At the DFT-r2SCAN level, a (100) slab of Zn2Ga2Al3 (space group C2/m) (film thickness 11.4 Å) shows a mean distance to the closest neighbouring atom of 2.697 Å, a height difference between the highest and lowest nuclei in the film of 10.73 Å and a separation of the closest pair of atoms of 2.686 Å. According to DFT-PBEsol, a (11-20) slab of Mo2Ru3Ni (space group P-6m2) (film thickness 5.4 Å) has a mean distance to the closest neighbouring atom of 2.489 Å, a height difference between the highest and lowest nuclei in the film of 3.985 Å and a separation of the closest pair of atoms of 2.332 Å. According to HSE06+D3, a sheet of CuBiSeTe (space group R-3m) (1 layer) has a mean distance to the closest neighbouring atom of 2.723 Å, an out-of-plane distance between the outermost atoms of 10.83 Å and a unit-cell edge length a of 4.219 Å. At the DFT-r2SCAN level, a (101) slab of ThAsS (space group P4/nmm) (film thickness 3.6 Å) shows a mean distance to the closest neighbouring atom of 2.710 Å, a height difference between the highest and lowest nuclei in the film of 2.809 Å and a separation of the closest pair of atoms of 2.533 Å. According to DFT-HSE06, a (010) slab of anticotunnite Li2O (film thickness 4.6 Å) has a mean distance to the closest neighbouring atom of 1.810 Å, a height difference between the highest and lowest nuclei in the film of 4.133 Å and a separation of the closest pair of atoms of 1.759 Å. At the DFT-r2SCAN level, a (001) slab of LiLaGe2 (space group Pnma) (film thickness 10.8 Å) shows a mean distance to the closest neighbouring atom of 2.695 Å, a height difference between the highest and lowest nuclei in the film of 9.557 Å and a separation of the closest pair of atoms of 2.544 Å. At the DFT-r2SCAN level, a (001) slab of Sc2Pd3Au4 (space group C2/m) (film thickness 8.0 Å) shows a mean distance to the closest neighbouring atom of 2.750 Å, a height difference between the highest and lowest nuclei in the film of 6.841 Å and a separation of the closest pair of atoms of 2.695 Å. According to DFT-r2SCAN, a (110) slab of marcasite-type PtBi2 (film thickness 8.6 Å) has a mean distance to the closest neighbouring atom of 2.755 Å, a height difference between the highest and lowest nuclei in the film of 7.852 Å and a separation of the closest pair of atoms of 2.700 Å. At the DFT-PBEsol level, a (10-10) slab of In2GaAs2Sb (space group P-3m1) (film thickness 6.8 Å) shows a mean distance to the closest neighbouring atom of 2.666 Å, a height difference between the highest and lowest nuclei in the film of 7.379 Å and a separation of the closest pair of atoms of 2.515 Å. According to DFT-r2SCAN, the (10-10) surface of Ta2Mo (space group P-3m1) (11.9 Å film) has a mean distance to the closest neighbouring atom of 2.679 Å, a height difference between the highest and lowest nuclei in the film of 10.26 Å and a separation of the closest pair of atoms of 2.546 Å. At the DFT-r2SCAN level, a (110) slab of YbIr (space group Pm-3m) (film thickness 13.9 Å) shows a mean distance to the closest neighbouring atom of 2.860 Å, a height difference between the highest and lowest nuclei in the film of 12.10 Å and a separation of the closest pair of atoms of 2.767 Å. According to DFT-r2SCAN, a (110) slab of gamma-CuI (space group F-43m) (film thickness 8.4 Å) has a mean distance to the closest neighbouring atom of 2.541 Å, a height difference between the highest and lowest nuclei in the film of 6.721 Å and a separation of the closest pair of atoms of 2.526 Å. According to DFT-r2SCAN, a (110) slab of RuRh2NiAl4 (space group P4mm) (film thickness 6.3 Å) has a mean distance to the closest neighbouring atom of 2.504 Å, a height difference between the highest and lowest nuclei in the film of 4.288 Å and a separation of the closest pair of atoms of 2.385 Å. At the DFT-r2SCAN level, a (110) slab of Mg4IrCu (space group P4/mmm) (film thickness 9.1 Å) shows a mean distance to the closest neighbouring atom of 2.619 Å, a height difference between the highest and lowest nuclei in the film of 6.996 Å and a separation of the closest pair of atoms of 2.561 Å. At the DFT-r2SCAN level, a (010) slab of Pb4SSe3 (space group C2/m) (film thickness 10.7 Å) shows a mean distance to the closest neighbouring atom of 2.852 Å, a height difference between the highest and lowest nuclei in the film of 8.618 Å and a separation of the closest pair of atoms of 2.595 Å. At the r²SCAN+D3(BJ) level, a 2D form of Ta2NbMo2S10 (space group Cm) (2-layer) shows a mean distance to the closest neighbouring atom of 2.428 Å, an out-of-plane distance between the outermost atoms of 9.223 Å and an average layer spacing d_avg of 6.069 Å.